Q: What does GGA-PBEsol give for a (110) slab of Na2KSb (around 8 Å in thickness)?
A: The E_vac − E_VBM is 3.35 eV.

Task: estimate the WC result for W on the Co site in B2 CoSi (12.5% W-doped).
Answer: density of electronic states g(E) within roughly 0.4 eV on either side of the Fermi level 0.658 states/eV per atom, near-E_F spin polarization -11.31 %, cell spin magnetic moment 1.637 Bohr magnetons and largest on-site spin moment 0.302 Bohr magnetons